DFT results

compound  system  method  remark  (+3/+1) charge transition level above the VBM of GaAs [eV]
vacancy on an O site with H incorporated, near the interface of Al₂O₃ on GaAs(001) with Ga termination  0.1 Å into the amorphous Al2O3 from interface 1, the upper cation-terminated (001) face of GaAs against Al2O3  TASK  one site in one model; includes a wider rearrangement of the stack; its depth differs with its charge; the same calculation in HSE06 missed its lab check  0.50
a Ga vacancy near the interface of HfO2 on GaAs(110)  3.3 Å into the GaAs from interface 2, the lower (110) face of GaAs against HfO2, at a site bonded to 4 As  TASK  one site in one model; the defect moves or rebonds away from this site; not converged with the cell's size; the same calculation in HSE06 missed its lab check  0.00